Calculated properties

r²SCAN run on tetragonal MnSn4Te4Se (space group I4) finished: volume = 30.3 Å³/atom
HSEsol run on rhombohedral Mn2SSe2 (space group R-3m) finished: calculated VBM–CBM gap = 0.00 eV
vdW-DF-cx run on tetragonal CaCo2SiP (space group I4mm), neutral Si monovacancy (V(Si)), 25-atom cell, from the pure elements (remark: doubtful: it includes the strain energy of another functional's geometry) finished: formation energy E_f = 3.03 eV
PBEsol run on trigonal Rb2MgFeH6 (space group P-3m1) (remark: without LO-TO splitting) finished: highest Γ-point phonon frequency = 1629 cm⁻¹